Relaxed structures from a DFT study of the reaction (CH3)2NNH2* → CH3N(CH2)NH2* + H* on Ir(111) precovered with 3.1 acac per nm²

They can include metastable forms and reference structures, such as a clean host or a free molecule. Learned potentials proposed many of the starting structures, and made any amorphous part.

A slab (C25H35Ir150O10), relaxed in rev-vdW-DF2 with the first 100 atoms held:
220
Lattice="13.643 0 0 -6.8215 11.8152 0 0 0 30" pbc="T T F"
Ir 1.364 0.788 6
Ir 4.093 0.788 6
Ir 6.821 0.788 6
Ir 9.55 0.788 6
Ir 12.279 0.788 6
Ir 0 3.151 6
Ir 2.729 3.151 6
Ir 5.457 3.151 6
Ir 8.186 3.151 6
Ir 10.914 3.151 6
Ir -1.364 5.514 6
Ir 1.364 5.514 6
Ir 4.093 5.514 6
Ir 6.822 5.514 6
Ir 9.55 5.514 6
Ir -2.729 7.877 6
Ir 0 7.877 6
Ir 2.729 7.877 6
Ir 5.457 7.877 6
Ir 8.186 7.877 6
Ir -4.093 10.24 6
Ir -1.364 10.24 6
Ir 1.364 10.24 6
Ir 4.093 10.24 6
Ir 6.822 10.24 6
Ir 0 0 8.228
Ir 2.729 0 8.228
Ir 5.457 0 8.228
Ir 8.186 0 8.228
Ir 10.914 0 8.228
Ir -1.364 2.363 8.228
Ir 1.364 2.363 8.228
Ir 4.093 2.363 8.228
Ir 6.822 2.363 8.228
Ir 9.55 2.363 8.228
Ir -2.729 4.726 8.228
Ir 0 4.726 8.228
Ir 2.729 4.726 8.228
Ir 5.457 4.726 8.228
Ir 8.186 4.726 8.228
Ir -4.093 7.089 8.228
Ir -1.364 7.089 8.228
Ir 1.364 7.089 8.228
Ir 4.093 7.089 8.228
Ir 6.821 7.089 8.228
Ir -5.457 9.452 8.228
Ir -2.729 9.452 8.228
Ir 0 9.452 8.228
Ir 2.729 9.452 8.228
Ir 5.457 9.452 8.228
Ir 0 1.575 10.456
Ir 2.729 1.575 10.456
Ir 5.457 1.575 10.456
Ir 8.186 1.575 10.456
Ir 10.914 1.575 10.456
Ir -1.364 3.938 10.456
Ir 1.364 3.938 10.456
Ir 4.093 3.938 10.456
Ir 6.822 3.938 10.456
Ir 9.55 3.938 10.456
Ir -2.729 6.301 10.456
Ir 0 6.301 10.456
Ir 2.729 6.301 10.456
Ir 5.457 6.301 10.456
Ir 8.186 6.301 10.456
Ir -4.093 8.665 10.456
Ir -1.364 8.665 10.456
Ir 1.364 8.665 10.456
Ir 4.093 8.665 10.456
Ir 6.821 8.665 10.456
Ir -5.457 11.027 10.456
Ir -2.729 11.027 10.456
Ir 0 11.027 10.456
Ir 2.729 11.027 10.456
Ir 5.457 11.027 10.456
Ir 1.364 0.788 12.684
Ir 4.093 0.788 12.684
Ir 6.821 0.788 12.684
Ir 9.55 0.788 12.684
Ir 12.279 0.788 12.684
Ir 0 3.151 12.684
Ir 2.729 3.151 12.684
Ir 5.457 3.151 12.684
Ir 8.186 3.151 12.684
Ir 10.914 3.151 12.684
Ir -1.364 5.514 12.684
Ir 1.364 5.514 12.684
Ir 4.093 5.514 12.684
Ir 6.822 5.514 12.684
Ir 9.55 5.514 12.684
Ir -2.729 7.877 12.684
Ir 0 7.877 12.684
Ir 2.729 7.877 12.684
Ir 5.457 7.877 12.684
Ir 8.186 7.877 12.684
Ir -4.093 10.24 12.684
Ir -1.364 10.24 12.684
Ir 1.364 10.24 12.684
Ir 4.093 10.24 12.684
Ir 6.822 10.24 12.684
Ir -0.007 0.011 14.887
Ir 2.725 0.001 14.854
Ir 5.475 0.009 14.915
Ir 8.18 0 14.92
Ir 10.903 0.006 14.886
Ir 9.545 2.345 14.918
Ir 1.36 2.386 14.907
Ir 4.112 2.369 14.889
Ir 6.836 2.364 14.921
Ir 12.271 2.362 14.925
Ir -2.727 4.725 14.913
Ir -0.008 4.726 14.916
Ir 2.724 4.741 14.915
Ir 5.473 4.74 14.892
Ir 8.19 4.744 14.888
Ir -4.098 7.098 14.912
Ir -1.378 7.091 14.943
Ir 1.361 7.087 14.922
Ir 4.093 7.096 14.919
Ir 6.828 7.095 14.943
Ir -2.729 9.445 14.893
Ir 2.709 9.444 14.925
Ir 5.453 9.447 14.885
Ir 8.189 9.434 14.919
Ir -0.017 9.441 14.959
Ir 2.736 1.574 17.037
Ir 4.111 3.923 17.034
Ir 9.504 3.909 17.045
Ir 5.437 11.03 17.032
Ir -5.442 11.053 17.03
Ir -2.76 11.087 17.029
Ir 0.03 1.559 17.091
Ir 5.432 1.598 17.129
Ir -1.39 3.898 17.104
Ir 1.367 3.934 17.109
Ir 6.835 3.976 17.067
Ir -2.732 6.234 17.067
Ir 0.014 6.297 17.125
Ir 2.753 6.306 17.099
Ir -1.414 8.65 17.122
Ir 1.377 8.653 17.133
Ir 6.815 8.709 17.098
Ir -0.028 11.017 17.11
Ir 2.756 11.02 17.07
Ir 10.917 1.543 17.212
Ir 8.171 1.564 17.212
Ir 5.476 6.28 17.16
Ir 8.238 6.277 17.248
Ir -4.118 8.747 17.21
Ir 4.12 8.681 17.164
O -3.105 6.079 19.04
C 4.992 8.378 19.112
O -1.905 8.59 19.14
O 6.261 8.955 19.063
O 0.057 1.318 19.191
O -1.58 3.833 19.219
O 1.201 4.088 19.189
C 0.086 6.262 19.224
O 2.897 6.273 19.238
C 9.274 6.608 19.201
C 5.201 6.875 19.218
C -4.349 8.099 19.247
O 1.106 8.467 19.233
O 0.159 10.991 19.206
C 7.896 1.407 19.321
C 11.301 1.547 19.338
O 5.503 1.799 19.265
C -3.187 8.966 19.297
H -0.977 6.129 19.538
C 4.117 6.007 19.559
C 12.62 0.967 19.74
H 6.126 6.629 19.746
H 8.386 8.541 19.675
H -2.651 11.042 19.657
C 11.411 2.952 19.828
C 0.774 5.062 19.843
C 0.497 7.572 19.849
C 0.962 11.793 19.762
H 10.516 1.02 19.893
C 6.6 1.921 19.863
H 8.709 1.891 19.876
H 4.011 10.059 20.027
C -3.34 10.274 20.05
H -4.368 10.66 20.012
H 3.747 3.953 20.111
H 8.403 4.884 20.162
C 4.167 8.991 20.228
H 3.19 8.499 20.297
H 5.421 4.541 20.392
C 4.361 4.809 20.427
C 8.588 5.944 20.385
H 7.644 6.438 20.644
H 6.234 10.88 20.562
C 12.756 0.063 20.93
H 1.974 10.313 20.923
H -3.062 10.084 21.105
C 1.585 11.329 21.05
C 10.876 3.305 21.188
H 4.705 8.878 21.191
C 6.587 2.439 21.276
H 9.818 3.014 21.277
H 7.107 3.411 21.321
C 0.858 4.894 21.337
H 9.255 6.019 21.266
C 0.132 7.919 21.272
H -0.284 8.935 21.258
H 9.203 0.185 21.398
H 10.97 4.384 21.362
H 4.099 5.069 21.47
H 5.009 11.783 21.511
H -0.071 0.433 21.57
H 5.559 2.564 21.635
H 1.238 3.89 21.564
H -0.608 7.23 21.692
H -0.131 5.032 21.798
H 1.536 5.644 21.769
H 0.805 11.285 21.832
H 7.133 1.758 21.946
H 1.033 7.922 21.909
H 11.428 2.747 21.964
